Computed values

We ran SevenNet-0 (machine-learned potential) on Ta2TiC3 (P-3m1) and found that its ΔEf is -0.8 eV/atom. We ran DFT (r2SCAN) on LaIrSi3 (I4mm) and found that its ΔEf is -0.9 eV/atom. When Tl3TaSe4 (I-43m) is calculated with DFT (r2SCAN), the ΔEf is -0.7 eV/atom. When HgTe (F-43m) is calculated with PBE+D3(BJ), the ΔEf is -0.2 eV/atom. As measured, it has a formation enthalpy of -7.6 kcal/mol (298 K). When TaHf2C3 (P-3m1) is calculated with AM05, the ΔEf is -0.9 eV/atom. When HfPd2Ga (Fm-3m) is calculated with DFT (LDA), the ΔEf is -0.8 eV/atom. When Al3P2As (P3m1) is calculated with DFT-PBEsol, the ΔEf is -0.5 eV/atom. We ran DFT (LDA) on MoSi2-type Hf2Cu (I4/mmm) and found that its ΔEf is -0.2 eV/atom.